Compound & Space group & Theory & Result \\
\hline
ordered Mg0.5Zn0.5S & Cm & DFT-r2SCAN & volume per atom 21 A^3/atom \\
Ir2AcBa3O9 & P63/mmc & DFT-r2SCAN & barium 5d density of states at the Fermi energy per eV per barium atom 0.045; actinium 6d density of states at the Fermi energy per eV per actinium atom 0.027; actinium 5f density of states at the Fermi energy per eV per actinium atom 0.055; iridium 5d density of states at the Fermi energy per eV per iridium atom 1.27; oxygen 2p density of states at the Fermi energy per eV per oxygen atom 0.24 \\
PtCs4P2S8 & P-1 & r2SCAN+rVV10 & closest P–S contact distance 2.00 Å; closest Pt–S contact distance 2.34 Å; closest Cs–S contact distance 3.46 Å \\
AcLa2Tl3Te6 & C2/m & r2SCAN with spin–orbit coupling & bandgap (r2SCAN, SOC included) 1.25 eV \\